DFT results

zinc-blende ZnS, P at an interstitial site (P<sub>i</sub>) by r²SCAN with HSE06 band edges (remark: a lower state may be missing; the host's gap may be too narrow) -> (+1/0) CTL above the VBM 1.39 eV, (+1/0) CTL below the CBM 1.98 eV, (0/−1) CTL above the VBM 2.10 eV, (0/−1) CTL below the CBM 1.28 eV
orthorhombic ordered Mg<sub>0.5</sub>Zn<sub>0.5</sub>O (Pmc2<sub>1</sub>, No. 26), Pd at an interstitial site (Pd<sub>i</sub>), chemically ordered alloy by r²SCAN with HSE06 band edges (remark: a lower state may be missing; less sure for a partly filled d or f shell; an unsure finite-size correction; the host's gap may be too narrow) -> (+3/+2) CTL above the VBM 0.52 eV, (+3/+2) CTL below the CBM 3.35 eV, (+2/+1) CTL above the VBM 1.40 eV, (+2/+1) CTL below the CBM 2.46 eV
silicon, substitutional Tc (Tc<sub>Si</sub>), spin state with total moment 2 μB for defect charge +1 and 1 μB for defect charge 0 by HISS (remark: this method missed its lab check) -> (+1/0) CTL above the VBM 0.28 eV, (+1/0) CTL below the CBM 1.14 eV; vs measured: Si (Fd-3m): defect level below the conduction band = 0.35 eV (for Tc, donor)
baddeleyite-type hafnium oxide, Si–Si defect pair (Si<sub>Hf</sub>–Si<sub>Hf</sub>), spin state with total moment 1 μB for defect charge -1 and 0 μB for defect charge -2 by DFT (r2SCAN) (remark: one charge is never the lowest (negative U); this method missed its lab check) -> (−1/−2) CTL above the VBM 4.05 eV, (−1/−2) CTL below the CBM 0.53 eV
germanium, vacancy–P defect pair (V<sub>Ge</sub>–P<sub>Ge</sub>), most favourable atomic arrangement for each defect charge by DD-r²SCAN (remark: the spin is unsure) -> (0/−1) CTL above the VBM 0.14 eV, pressure coefficient of the (0/-1) charge transition level with respect to the valence band edge 0 meV/GPa, ∂(E<sub>CBM</sub> − ε(0/-1))/∂P 48 meV/GPa
hexagonal boron nitride, N-site vacancy (V<sub>N</sub>), spin state with total moment 0 μB for defect charge +1 and 1 μB for defect charge 0 by DD-r²SCAN -> (+1/0) CTL above the VBM 3.96 eV, (+1/0) CTL below the CBM 2.78 eV
monoclinic YAl<sub>3</sub>N<sub>4</sub> (Cm, No. 8), Rh on the Y site (Rh<sub>Y</sub>), chemically ordered alloy by r²SCAN with HSE06 band edges (remark: less sure for a partly filled d or f shell; a charge may not be stable; an unsure finite-size correction; the host's gap may be too narrow) -> (−2/−3) CTL above the VBM 3.71 eV, (−2/−3) CTL below the CBM 0.00 eV
cubic ordered AlSb<sub>0.75</sub>As<sub>0.25</sub> (P-43m, No. 215), Cr at an interstitial site (Cr<sub>i</sub>), chemically ordered alloy by hybrid DFT (HSE06) (remark: a lower state may be missing; spin-orbit coupling matters here, and is left out; less sure for a partly filled d or f shell; a charge may not be stable; this method missed its lab check) -> (+2/+1) CTL above the VBM 0.09 eV, (+2/+1) CTL below the CBM 1.33 eV
beta-silicon nitride, O–Al defect pair (O<sub>N</sub>–Al<sub>Si</sub>), at the N site with 3 Si neighbors (average distance 1.73 Å), spin moment 0 μB in the 0 charge state and 1 μB in the -1 charge state by HISS (remark: one charge is never the lowest (negative U); this method missed its lab check) -> (0/−1) CTL above the VBM 5.89 eV, (0/−1) CTL below the CBM 0.73 eV
4H-silicon carbide, O–Si defect pair (O<sub>i</sub>–Si<sub>C</sub>), at the k site of C, total magnetic moment 1 μ_B for q = +1 and 0 μ_B for q = 0 by DD-r²SCAN (remark: one charge is never the lowest (negative U)) -> (+1/0) CTL above the VBM 1.25 eV, (+1/0) CTL below the CBM 2.25 eV
monoclinic ordered Sc<sub>0.125</sub>Al<sub>0.875</sub>N (Cm, No. 8), Ag on the Al site (Ag<sub>Al</sub>), ordered alloy, Wyckoff position 2a, coordinated by 4 N at an average distance of 1.91 Å by hybrid DFT (HSE06) (remark: less sure for a partly filled d or f shell; the carriers may be the host's own; a charge may not be stable; the host's gap may be too narrow) -> (+3/+1) CTL above the VBM 0.31 eV, (+3/+1) CTL below the CBM 5.03 eV
triclinic ordered GeSe<sub>0.75</sub>S<sub>0.25</sub> (P-1, No. 2), H on the S site (H<sub>S</sub>), chemically ordered alloy by DD-RSH-CAM (remark: this method missed its lab check) -> (+1/−1) CTL above the VBM 0.81 eV, (+1/−1) CTL below the CBM 0.60 eV
low quartz (silica), Ag on the Si site (Ag<sub>Si</sub>), spin state with total moment 2 μB for defect charge +1 and 1 μB for defect charge 0 by hybrid DFT (HSE06) (remark: the same atoms are lower as another defect) -> (+1/0) CTL above the VBM 0.64 eV, (+1/0) CTL below the CBM 7.19 eV
zircon-type ZrSiO<sub>4</sub>, In on the Si site (In<sub>Si</sub>) by DD-RSH-CAM (remark: the carriers may be the host's own; a charge may not be stable; this method missed its lab check) -> (+3/+2) CTL above the VBM 1.07 eV, (+3/+2) CTL below the CBM 6.93 eV, (−1/−3) CTL above the VBM 7.26 eV, (−1/−3) CTL below the CBM 0.74 eV
gallium arsenide, Mo on the Ga site (Mo<sub>Ga</sub>), spin state with total moment 1 μB for defect charge 0 and 0 μB for defect charge -1 by DFT (r2SCAN) (remark: the spin is unsure; one charge would lose its carrier to a band; this method missed its lab check) -> (0/−1) CTL above the VBM 1.01 eV, (0/−1) CTL below the CBM -0.06 eV; vs measured: GaAs (F-43m): defect level below the conduction band = 0.806 eV (for Mo, acceptor, substitutional, Ga site uncertain, luminescence)
trigonal yttrium oxyfluoride, Li on the Y site (Li<sub>Y</sub>) by r²SCAN with HSE06 band edges (remark: the host's gap may be too narrow; the carriers probably lie mostly on the host's atoms) -> (0/−2) CTL above the VBM 1.83 eV, (0/−2) CTL below the CBM 4.81 eV
normal spinel magnesium aluminate, Mn on the Al site (Mn<sub>Al</sub>) by hybrid DFT (HSE06) (remark: less sure for a partly filled d or f shell; the host's gap may be too narrow; this method missed its lab check) -> (+1/0) CTL above the VBM 2.83 eV, (+1/0) CTL below the CBM 4.35 eV, (0/−1) CTL above the VBM 4.15 eV, (0/−1) CTL below the CBM 3.04 eV
gallium nitride, P–Ca defect pair (P<sub>N</sub>–Ca<sub>Ga</sub>), total spin moment of 0 μB in the +1 charge state and 1 μB in the 0 charge state, with a metastable structure in the +1 charge state by HISS (remark: it has rearranged away from the named sites; this method missed its lab check) -> (+1/0) CTL above the VBM 0.96 eV, (+1/0) CTL below the CBM 3.10 eV
luzonite Ga3AlAs4 (P-43m), Hf on Al's site, an ordered alloy by DD-RSH-CAM (remark: spin-orbit coupling matters here, and is left out; less sure for a partly filled d or f shell; this method missed its lab check) -> (+1/0) CTL above the VBM 1.44 eV, (+1/0) CTL below the CBM 0.45 eV
ordered Hf<sub>0.5</sub>Zr<sub>0.5</sub>O<sub>2</sub> (Pc, No. 7), Y–Ga defect pair (Y<sub>Zr</sub>–Ga<sub>Hf</sub>), alloy with ordered site occupancies, energetically preferred defect structure taken separately for each charge by hybrid DFT (HSE06) (remark: the pair may not be bound; its two charges lie on unlike sites or axes; not checked against measurements) -> (0/−2) CTL above the VBM 1.39 eV, pressure coefficient of the (0/-2) charge transition level with respect to the valence band edge -6 meV/GPa, ∂(E<sub>CBM</sub> − ε(0/-2))/∂P 17 meV/GPa
magnesium oxide, O self-interstitial (O<sub>i</sub>), spin state with total moment 0 μB for defect charge 0 and 1 μB for defect charge -1 by HISS (remark: one charge is never the lowest (negative U); this method missed its lab check) -> (0/−1) CTL above the VBM 5.92 eV, (0/−1) CTL below the CBM 1.89 eV
InAl7N8 (Cm), vanadium (V, which isn't a vacancy) on In's site, an ordered alloy by DD-RSH-CAM (remark: less sure for a partly filled d or f shell; this method missed its lab check) -> (+2/+1) CTL above the VBM 1.35 eV, (+2/+1) CTL below the CBM 3.86 eV, (+1/0) CTL above the VBM 2.34 eV, (+1/0) CTL below the CBM 2.88 eV
monoclinic BiSbTe<sub>3</sub> (P2/m, No. 10), N on the Te site (N<sub>Te</sub>), ordered alloy, 2n site, 1 Sb + 2 Bi nearest neighbours at a mean 3.04 Å by HSE06 + a hydrogenic model with r²SCAN's band mass (remark: an unsure finite-size correction; spin-orbit coupling matters here, and is left out; this method missed its lab check) -> (0/−1) CTL above the VBM 0.00 eV, (0/−1) CTL below the CBM 0.63 eV
m-zirconia, Si–Nb defect pair (Si<sub>Zr</sub>–Nb<sub>Zr</sub>), most favourable atomic arrangement for each defect charge by DFT (r2SCAN) (remark: its two charges lie on unlike sites or axes; not checked against measurements) -> (0/−1) CTL above the VBM 3.73 eV, pressure coefficient of the (0/-1) charge transition level with respect to the valence band edge 21 meV/GPa, ∂(E<sub>CBM</sub> − ε(0/-1))/∂P -20 meV/GPa